According to r2SCAN, tetragonal lanthanum platinum copper arsenide La2Pt3CuAs4 [P-4m2] has a lanthanum electric field gradient (V_zz) of 2.04 ×10²¹ V/m², a η_Q(La) of 0.12, an absolute value of the nuclear quadrupole coupling constant of lanthanum of 10.1 MHz, a La NQR frequency ν_NQR (highest line) of 2.17 MHz, a copper electric field gradient (V_zz) of 0.09 ×10²¹ V/m² and a η_Q(Cu) of 0.00.
According to r2SCAN, tetragonal Y-Sc-Sn compound YScSn [P4/nmm] has a tin electric field gradient (V_zz) of 2.49 ×10²¹ V/m² and a η_Q(Sn) of 0.00.
At the r²SCAN+rVV10 level, triclinic C26H20N2O8 [P-1] shows a nitrogen electric field gradient (V_zz) of -7.85 ×10²¹ V/m², a η_Q(N) of 0.24, an absolute value of the nuclear quadrupole coupling constant of nitrogen of 3.88 MHz and a N NQR frequency ν_NQR (highest line) of 3.15 MHz.
At the r2SCAN level, tetragonal Hf-Mn-In compound HfMnIn5 [P4/mmm] shows a hafnium electric field gradient (V_zz) of -8.25 ×10²¹ V/m², a η_Q(Hf) of 0.00, an absolute value of the nuclear quadrupole coupling constant of hafnium of 673 MHz, a Hf NQR frequency ν_NQR (highest line) of 144 MHz, a manganese electric field gradient (V_zz) of 0.94 ×10²¹ V/m² and a η_Q(Mn) of 0.00.
According to r2SCAN, Pd3BiP [Imma] has a bismuth electric field gradient (V_zz) of 37.8 ×10²¹ V/m², a η_Q(Bi) of 0.56, an absolute value of the nuclear quadrupole coupling constant of bismuth of 386 MHz, a Bi NQR frequency ν_NQR (highest line) of 62.6 MHz, a phosphorus electric field gradient (V_zz) of -3.42 ×10²¹ V/m² and a η_Q(P) of 0.36.
At the r²SCAN+rVV10 level, trigonal thallium indium tin bromide TlInSnBr6 [P312] shows a thallium electric field gradient (V_zz) of -0.55 ×10²¹ V/m², a η_Q(Tl) of 0.00, an indium electric field gradient (V_zz) of -0.48 ×10²¹ V/m², a η_Q(In) of 0.00, an absolute value of the nuclear quadrupole coupling constant of indium of 9.05 MHz and an In NQR frequency ν_NQR (highest line) of 1.51 MHz.
At the r²SCAN+rVV10 level, monoclinic K6H2I3Cl [C2/m] shows a hydrogen electric field gradient (V_zz) of -0.022 ×10²¹ V/m², a η_Q(H) of 0.20, an absolute value of the nuclear quadrupole coupling constant of hydrogen of 0.0015 MHz, a H NQR frequency ν_NQR (highest line) of 0.0012 MHz, a chlorine electric field gradient (V_zz) of -1.80 ×10²¹ V/m² and a η_Q(Cl) of 0.01.
At the r2SCAN level, tetragonal rubidium gold hydride RbAuH2 [I4/mcm] shows a rubidium electric field gradient (V_zz) of 1.86 ×10²¹ V/m², a η_Q(Rb) of 0.00, an absolute value of the nuclear quadrupole coupling constant of rubidium of 6.01 MHz, a Rb NQR frequency ν_NQR (highest line) of 3.01 MHz, a hydrogen electric field gradient (V_zz) of 1.07 ×10²¹ V/m² and a η_Q(H) of 0.03.
At the r2SCAN level, rhombohedral PuZnPN [R-3m] shows a nitrogen electric field gradient (V_zz) of -0.13 ×10²¹ V/m², a η_Q(N) of 0.00, an absolute value of the nuclear quadrupole coupling constant of nitrogen of 0.062 MHz and a N NQR frequency ν_NQR (highest line) of 0.047 MHz.
According to r2SCAN, orthorhombic yttrium cobalt germanide Y2CoGe3 [Pmm2] has a cobalt electric field gradient (V_zz) of 9.22 ×10²¹ V/m², a η_Q(Co) of 0.65, an absolute value of the nuclear quadrupole coupling constant of cobalt of 93.7 MHz and a Co NQR frequency ν_NQR (highest line) of 19.2 MHz.
At the r2SCAN level, tetragonal K2OsO2Cl4 [I4/mmm] shows a potassium electric field gradient (V_zz) of -0.38 ×10²¹ V/m², a η_Q(K) of 0.00, an absolute value of the nuclear quadrupole coupling constant of potassium of 0.560 MHz, a K NQR frequency ν_NQR (highest line) of 0.280 MHz, an oxygen electric field gradient (V_zz) of -9.29 ×10²¹ V/m² and a η_Q(O) of 0.00.
At the r²SCAN+rVV10 level, AgAuIn2S4 [I-42m] shows a sulfur electric field gradient (V_zz) of -7.10 ×10²¹ V/m², a η_Q(S) of 0.49, an absolute value of the nuclear quadrupole coupling constant of sulfur of 11.9 MHz and a S NQR frequency ν_NQR (highest line) of 6.19 MHz.
At the r2SCAN level, monoclinic lanthanum platinum oxide LaPtO3 [P21/m] shows a lanthanum electric field gradient (V_zz) of 22.2 ×10²¹ V/m², a η_Q(La) of 0.29, an absolute value of the nuclear quadrupole coupling constant of lanthanum of 111 MHz and a La NQR frequency ν_NQR (highest line) of 23.5 MHz.
At the r²SCAN+U level, monoclinic lithium chromium protactinium oxide Li4CrPaO6 [C2] shows a chromium electric field gradient (V_zz) of -0.89 ×10²¹ V/m², a η_Q(Cr) of 0.13, an absolute value of the nuclear quadrupole coupling constant of chromium of 3.24 MHz and a Cr NQR frequency ν_NQR (highest line) of 1.62 MHz.
At the r2SCAN level, orthorhombic rubidium erbium copper sulfide RbEr2Cu3S5 [Cmcm] shows a rubidium electric field gradient (V_zz) of 4.32 ×10²¹ V/m², a η_Q(Rb) of 0.51, an absolute value of the nuclear quadrupole coupling constant of rubidium of 13.9 MHz and a Rb NQR frequency ν_NQR (highest line) of 7.27 MHz.
At the r²SCAN+rVV10 level, KAgCl2 [Cmcm] shows a potassium electric field gradient (V_zz) of -1.17 ×10²¹ V/m², a η_Q(K) of 0.79, an absolute value of the nuclear quadrupole coupling constant of potassium of 1.70 MHz, a K NQR frequency ν_NQR (highest line) of 0.937 MHz, a silver electric field gradient (V_zz) of 5.20 ×10²¹ V/m² and a η_Q(Ag) of 0.17.
According to r2SCAN, monoclinic gold indium antimonide Au8In2Sb [C2/m] has an indium electric field gradient (V_zz) of 15.7 ×10²¹ V/m², a η_Q(In) of 0.15, an absolute value of the nuclear quadrupole coupling constant of indium of 294 MHz, an In NQR frequency ν_NQR (highest line) of 48.8 MHz, an antimony electric field gradient (V_zz) of -15.6 ×10²¹ V/m² and a η_Q(Sb) of 0.52.
At the r2SCAN level, hexagonal Fe6Ge2P [P-62m] shows a germanium electric field gradient (V_zz) of 8.24 ×10²¹ V/m², a η_Q(Ge) of 0.00, an absolute value of the nuclear quadrupole coupling constant of germanium of 39.1 MHz, a Ge NQR frequency ν_NQR (highest line) of 6.51 MHz, a phosphorus electric field gradient (V_zz) of -1.69 ×10²¹ V/m² and a η_Q(P) of 0.00.
At the r²SCAN+rVV10 level, tetragonal calcium yttrium oxide CaY2O2 [I4/mmm] shows an oxygen electric field gradient (V_zz) of 0.96 ×10²¹ V/m², a η_Q(O) of 0.00, an absolute value of the nuclear quadrupole coupling constant of oxygen of 0.591 MHz and an O NQR frequency ν_NQR (highest line) of 0.177 MHz.
At the r2SCAN level, Sr2Pd3Si2 [C2/m] shows a strontium electric field gradient (V_zz) of -7.57 ×10²¹ V/m², a η_Q(Sr) of 0.55, an absolute value of the nuclear quadrupole coupling constant of strontium of 55.8 MHz, a Sr NQR frequency ν_NQR (highest line) of 9.08 MHz, a silicon electric field gradient (V_zz) of -1.81 ×10²¹ V/m² and a η_Q(Si) of 0.73.
At the r²SCAN+U level, monoclinic lithium chromium chloride Li2CrCl4 [C2/c] shows a chromium electric field gradient (V_zz) of -5.67 ×10²¹ V/m², a η_Q(Cr) of 0.01, an absolute value of the nuclear quadrupole coupling constant of chromium of 20.6 MHz and a Cr NQR frequency ν_NQR (highest line) of 10.3 MHz.
According to r2SCAN, RaHgF4 [C2/c] has a radium electric field gradient (V_zz) of 3.60 ×10²¹ V/m² and a η_Q(Ra) of 0.37.
According to r2SCAN, tetragonal Mg-In-Ga compound MgIn9Ga2 [P4/mmm] has a gallium electric field gradient (V_zz) of 0.54 ×10²¹ V/m², a η_Q(Ga) of 0.00, an absolute value of the nuclear quadrupole coupling constant of gallium of 2.24 MHz and a Ga NQR frequency ν_NQR (highest line) of 1.12 MHz.
At the r²SCAN+rVV10 level, TlPbGeCl5 [C2/c] shows a thallium electric field gradient (V_zz) of 7.78 ×10²¹ V/m², a η_Q(Tl) of 0.54, a lead electric field gradient (V_zz) of 18.5 ×10²¹ V/m², a η_Q(Pb) of 0.58, a germanium electric field gradient (V_zz) of -7.67 ×10²¹ V/m² and a η_Q(Ge) of 0.46.
According to r²SCAN+rVV10, TlZnInSe3 [P21/m] has an indium electric field gradient (V_zz) of 5.93 ×10²¹ V/m², a η_Q(In) of 0.23, an absolute value of the nuclear quadrupole coupling constant of indium of 111 MHz and an In NQR frequency ν_NQR (highest line) of 18.4 MHz.
According to r2SCAN, MgPdSi2 [P21/m] has a magnesium electric field gradient (V_zz) of 0.93 ×10²¹ V/m², a η_Q(Mg) of 0.27, an absolute value of the nuclear quadrupole coupling constant of magnesium of 4.47 MHz, a Mg NQR frequency ν_NQR (highest line) of 1.32 MHz, a palladium electric field gradient (V_zz) of -9.30 ×10²¹ V/m² and a η_Q(Pd) of 0.11.
According to r2SCAN, orthorhombic Y-Co-Sn compound Y4CoSn8 [Pmm2] has a cobalt electric field gradient (V_zz) of -2.14 ×10²¹ V/m², a η_Q(Co) of 0.70, an absolute value of the nuclear quadrupole coupling constant of cobalt of 21.8 MHz and a Co NQR frequency ν_NQR (highest line) of 4.42 MHz.
At the r²SCAN+rVV10 level, triclinic C5H7BrO2Pd [P-1] shows a bromine electric field gradient (V_zz) of -23.6 ×10²¹ V/m², a η_Q(Br) of 0.22, an absolute value of the nuclear quadrupole coupling constant of bromine of 176 MHz and a Br NQR frequency ν_NQR (highest line) of 88.8 MHz.
According to r2SCAN, monoclinic CsAu(N3)4 [C2/c] has a cesium electric field gradient (V_zz) of 4.41 ×10²¹ V/m², a η_Q(Cs) of 0.28, an absolute value of the nuclear quadrupole coupling constant of cesium of 0.366 MHz and a Cs NQR frequency ν_NQR (highest line) of 0.078 MHz.
At the r²SCAN+U+rVV10 level, triclinic rubidium sodium manganese iodide RbNa2MnI6 [P1] shows a rubidium electric field gradient (V_zz) of 1.19 ×10²¹ V/m², a η_Q(Rb) of 0.53, an absolute value of the nuclear quadrupole coupling constant of rubidium of 3.83 MHz, a Rb NQR frequency ν_NQR (highest line) of 2.00 MHz, a manganese electric field gradient (V_zz) of -1.22 ×10²¹ V/m² and a η_Q(Mn) of 0.78.
According to r2SCAN, cubic titanium palladium gallium nitride Ti6PdGaN2 [Fm-3m] has a titanium electric field gradient (V_zz) of -8.51 ×10²¹ V/m², a η_Q(Ti) of 0.36, an absolute value of the nuclear quadrupole coupling constant of titanium of 50.8 MHz, a Ti NQR frequency ν_NQR (highest line) of 10.7 MHz, a palladium electric field gradient (V_zz) of 0.00 ×10²¹ V/m² and a gallium electric field gradient (V_zz) of 0.00 ×10²¹ V/m².
According to r2SCAN, Zr4InC2As [P-6m2] has an arsenic electric field gradient (V_zz) of -4.91 ×10²¹ V/m², a η_Q(As) of 0.00, an absolute value of the nuclear quadrupole coupling constant of arsenic of 36.9 MHz and an As NQR frequency ν_NQR (highest line) of 18.5 MHz.